First-principles data

## Cd1 Pb1 Se2 in #115
r2SCAN results
remark: doubtful
hole conductivity effective mass (directional harmonic mean): 0.762 m₀

## Zn2Sn2Bi2PAs in P1
r2SCAN results
ΔE$_{f}$: -0.1 eV per atom